DFT results

Cd5PbS6 in C2/m, #12; r2SCAN; directional harmonic mean hole mass ⟨1/mh*⟩⁻¹: 0.570 m0; VRH shear modulus G: 33.96 GPa; Young's modulus (Voigt–Reuss–Hill average): 88.60 GPa; mixing enthalpy with respect to Fm-3m PbS and Fm-3m CdS: 5.245 meV per atom; Poisson's ratio (Hill): 0.305; longitudinal sound velocity vl (polycrystalline): 4.394 km/s
ordered MoS0.5Te0.75Se0.75 in Pm, #6; rev-vdW-DF2; directional harmonic mean hole mass ⟨1/mh*⟩⁻¹: 1.236 m0
In5GaP4As2 in Cm, #8; r2SCAN; directional harmonic mean hole mass ⟨1/mh*⟩⁻¹: 0.135 m0
Ge3C5 in Cm, #8; TPSS; directional harmonic mean hole mass ⟨1/mh*⟩⁻¹: 0.406 m0
SnZrBr6 in C2/m; MGGAC (remark: doubtful); directional harmonic mean hole mass ⟨1/mh*⟩⁻¹: 0.453 m0
ZrTeHI in R3m, #160, 2D sheet, 1-layer; rVV10; directional harmonic mean hole mass ⟨1/mh*⟩⁻¹: 0.785 m0
B4AsP3 in P-43m, #215; LAK; directional harmonic mean hole mass ⟨1/mh*⟩⁻¹: 0.261 m0; median of the optical transition energies: 6.570 eV; mixing enthalpy with respect to F-43m BP and F-43m BAs: 15.58 meV per atom
InAl3Sb3As in P1; r2SCAN; directional harmonic mean hole mass ⟨1/mh*⟩⁻¹: 0.186 m0; mixing enthalpy with respect to Cm InAl3Sb4 and Cm InAl3As4: 19.70 meV per atom
ordered Cu2Si0.5Ge0.5Se3 in Cm, #8; r2SCAN (remark: doubtful); directional harmonic mean hole mass ⟨1/mh*⟩⁻¹: 0.558 m0
Ca2HgBr6 in C2/m, sheet, 3 layers; HSE06+D3(BJ) (remark: doubtful); directional harmonic mean hole mass ⟨1/mh*⟩⁻¹: 0.828 m0
Cs2K2ZnSb2 in R-3m, #166; LDA; directional harmonic mean hole mass ⟨1/mh*⟩⁻¹: 1.285 m0; VRH shear modulus G: 7.27 GPa; Young's modulus (Voigt–Reuss–Hill average): 18.89 GPa; elastic stiffness c11: 27.28 GPa; elastic stiffness c12: 11.78 GPa; elastic stiffness c13: 6.21 GPa
K2SnSeTe in P21/m, #11; LDA; directional harmonic mean hole mass ⟨1/mh*⟩⁻¹: 0.414 m0
TlO3Cl in R3m, #160; PBEsol; directional harmonic mean hole mass ⟨1/mh*⟩⁻¹: 4.537 m0
chalcopyrite CdSiAs2 in I-42d; PBEsol; directional harmonic mean hole mass ⟨1/mh*⟩⁻¹: 0.105 m0; highest zone-center phonon frequency of the computed cell: 380.3 cm^-1
Tl2ReBr6 in C2/m, #12; rVV10 (remark: not the ground state; doubtful); directional harmonic mean hole mass ⟨1/mh*⟩⁻¹: 1.928 m0
RbBr2Cl in Cm, #8; LDA (remark: doubtful); directional harmonic mean hole mass ⟨1/mh*⟩⁻¹: 2.126 m0
YAl2InN4 in P2/m, #10; WC; directional harmonic mean hole mass ⟨1/mh*⟩⁻¹: 0.550 m0
CuAg2InTiSe4 in P-42m, #111; r2SCAN (remark: doubtful); directional harmonic mean hole mass ⟨1/mh*⟩⁻¹: 1.658 m0
K2AgBr5 in I4mm; MS1; directional harmonic mean hole mass ⟨1/mh*⟩⁻¹: 0.386 m0
ordered In0.6Ga0.4P in C2, #5; PBEsol; directional harmonic mean hole mass ⟨1/mh*⟩⁻¹: 0.159 m0; VRH shear modulus G: 39.18 GPa; Young's modulus (Voigt–Reuss–Hill average): 99.44 GPa; Poisson's ratio (Hill): 0.269; HV (empirical estimate): 5.916 GPa
CsTaAs2O8 in C2/m; r2SCAN (remark: doubtful: two programs disagree under PBEsol); directional harmonic mean hole mass ⟨1/mh*⟩⁻¹: 4.214 m0
CaYCuTe3 in P21/m, #11; PBEsol (remark: doubtful: the gap is so narrow that the bands may be inverted); directional harmonic mean hole mass ⟨1/mh*⟩⁻¹: 0.422 m0
VNICl3 in P-1, #2, 2D sheet, 2 monolayers; rVV10; directional harmonic mean hole mass ⟨1/mh*⟩⁻¹: 1.633 m0
MoOBr4 in P1, #1; r2SCAN+rVV10 (remark: doubtful); directional harmonic mean hole mass ⟨1/mh*⟩⁻¹: 0.916 m0
K4InBr2Cl3 in C2/m, #12; SCAN+rVV10; directional harmonic mean hole mass ⟨1/mh*⟩⁻¹: 1.092 m0
Ag2Al2S3O in C2, #5; PBEsol; directional harmonic mean hole mass ⟨1/mh*⟩⁻¹: 1.855 m0; highest zone-center phonon frequency of the computed cell: 906.0 cm^-1
AlSb in P42/mnm, #136; LDA; directional harmonic mean hole mass ⟨1/mh*⟩⁻¹: 0.309 m0 [measured: AlSb (F-43m): hole mass 0.4 m_e (mean value)]
MgMnBi2S4Br2 in C2/m; TASK (remark: not the ground state); directional harmonic mean hole mass ⟨1/mh*⟩⁻¹: 0.884 m0; largest on-site spin moment: 4.566 μB
CaIn2Te2S2 in C2; GAM; directional harmonic mean hole mass ⟨1/mh*⟩⁻¹: 1.325 m0
ordered Cu2Zn0.5Cd0.5SiS2Se2 in P1, #1; SCAN+rVV10; directional harmonic mean hole mass ⟨1/mh*⟩⁻¹: 0.462 m0
YCuS2 in P3m1, #156; MS1; directional harmonic mean hole mass ⟨1/mh*⟩⁻¹: 0.597 m0
KCa2BiO5 in Immm, #71; r2SCAN (remark: doubtful); directional harmonic mean hole mass ⟨1/mh*⟩⁻¹: 2.258 m0